Simulation summary

Compound  Symmetry  System  lab value  Theory  Result
Hf3CuBe2Ge3  P-62m  -  -  DFT-r2SCAN  intrinsic resistivity at 300 K 20 μΩ-cm
trigonal Bi1 Po1 Sb1  P3m1  -  -  r2SCAN+rVV10  modulus of elasticity in shear 21 GPa; Young's modulus 53 GPa
trigonal Ca3 Cu2 P4 Zn2  P-3m1  -  -  DFT-r2SCAN  magnetic moment per atom 0.0 μB per atom
TcBr3  Pmmn  -  -  r2SCAN+rVV10  incompressibility 18 GPa
CsSrI3  Cmcm  (010) surface  -  DFT-r2SCAN  surface energy σ 0.2 J m-2
rhombohedral C3 N6 Sc2  R-3c  -  -  r2SCAN+rVV10  modulus of elasticity in shear 30 GPa; Young's modulus 80 GPa
tetragonal Bi1 Cs1 Sr1  P4/nmm  temperature: 300  -  Boltzmann equation in r2SCAN  lattice thermal conductivity (κ_xx + κ_yy + κ_zz)/3 at 300 K in r2SCAN 0.77 W m-1 K-1; lowest directional κ_L at 300 K (r2SCAN, phonon BTE) 0.49 W m-1 K-1; κ_L anisotropy (max/min) at 300 K from the r²SCAN phonon BTE 1.87; average phonon broadening relative to mode frequency at 300 K from the BTE with the r2SCAN functional 4.10 %; fractional contribution of intermode tunnelling to κ_ph at T = 300 K from the phonon Boltzmann equation in r2SCAN 5.88 %
trigonal Ir1 Na1 Se2  P-3m1  temperature: 300  -  PET-OMat, anharmonic (SCPH), on a structure that the potential relaxed and DFT didn't  σ^A (300 K, SCPH, MLIP, no zero-point motion) 0.18
orthorhombic H1 I3 Zr1  Ima2  -  -  rev-vdW-DF2  volume 33 Å3/atom
rhombohedral ordered Sb2Te0.5Se2.5  R-3m  -  -  DFT-HSE06  calculated energy band gap 0.4 eV
Gd3CuO6  P-1  -  -  HSE06, on the structure from r2SCAN+U, of the electrons alone, at long wavelengths  double refraction 0.381; optical index n 2.177
rhombohedral Bi1 Ge1 Te3  R-3  temperature: 900, bands: hse06, doping: 20  -  Boltzmann transport with scattering in proportion to the density of states (r2SCAN's bands fitted to HSE06's, with spin-orbit coupling)  Seebeck coefficient α with DOS-proportional scattering at an n-type carrier density of 10²⁰ cm⁻³ and 900 K -6 μV K⁻¹; p-type Seebeck coefficient S (10²⁰ cm⁻³, 900 K, DOS-proportional scattering) 155 μV K⁻¹
rhombohedral B3 N1 O6 Si2  R32  -  -  DFT-r2SCAN  volume 12 Å3/atom
rhombohedral Sb4 Sn3(10-11) surface  R-3m  -  -  r2SCAN+rVV10  electron work function 4.4 eV
K2RuSnH6  Fm-3m  -  -  DFT-HSE06  calculated energy band gap 1.2 eV
orthorhombic Si1 Ta1 Tc1  Ima2  -  -  DFT-r2SCAN  modulus of elasticity in shear 118 GPa; Young's modulus 307 GPa
orthorhombic Ca1 O2  Immm  -  Ca1 O2 (I4/mmm): formation enthalpy = -659.4 kJ/mol (298 K)  DFT-r2SCAN  ΔH_f -2.1 eV per atom
hexagonal B4 Ge1 N1 Ti4  P63/mmc  -  -  DFT-r2SCAN  volumetric mass density 5.21 g/cm^3; energy above the convex hull of competing phases 59 meV atom⁻¹; cohesive energy per atom 6.36 eV per atom; density of states at the Fermi level 0.35 per eV per atom
tetragonal O4 P1 Sb1  I41/amd  -  -  DFT-r2SCAN  calculated lowest direct bandgap 4.38 eV; calculated SOC-corrected band gap 4.11 eV
rhombohedral Mg4 O12 Sn1 W2  R-3  -  -  DFT-r2SCAN  volumetric mass density 6.39 g/cm^3; energy above the convex hull of competing phases 56 meV atom⁻¹; cohesive energy per atom 5.70 eV per atom
hexagonal N2 Ta1 Ti1  P63/mmc  -  -  r2SCAN+rVV10  spectral bandwidth of optical hyperbolicity 0.00 eV; chroma in the L*a*b* color space 8; lightness L* 79; color coordinate a* -5; color coordinate b* 6; plasma energy (minimum over polarisation directions) 3.97 eV
rhombohedral B1 Be1 N1 O1  R3m  -  -  DFT-r2SCAN  volumetric mass density 3.26 g/cm^3; energy above the convex hull of competing phases 150 meV atom⁻¹; cohesive energy per atom 6.43 eV per atom
hexagonal Ga2 In1 N3  P61  -  -  DFT-HSE06  calculated lowest direct bandgap 2.12 eV
cubic C1 Cd1 Sc3(310) surface  Pm-3m  -  -  DFT-r2SCAN  surface energy σ 1.6 J m-2
orthorhombic O5 Pt2 Zn1  Pmn21  -  -  DFT-HSE06  calculated energy band gap 1.9 eV
DyNiCuSi2  P4/nmm  -  -  DFT-r2SCAN  modulus of elasticity in shear 78 GPa; Young's modulus 198 GPa
Mo3AlGe5  C2  -  -  DFT-r2SCAN  magnetic moment per atom 0.0 μB per atom
triclinic Cs3 F16 O2 P3(001) surface  P-1  -  -  r2SCAN+rVV10  surface energy σ 0.1 J m-2
orthorhombic B4 Re1 Tc1(100) surface  Pmmn  -  -  DFT-r2SCAN  surface energy σ 3.8 J m-2
orthorhombic Lu1 Nb1 O3  Pnma  -  -  DFT-HSE06  calculated energy band gap 1.4 eV
triclinic F6 Na2 O16 Si1 W4 Zn4  P-1  -  -  r2SCANh  calculated energy band gap 4.4 eV
tetragonal Mg1 N2 Ti1  I41/amd  -  -  DFT-r2SCAN  magnetic moment per atom 0.0 μB per atom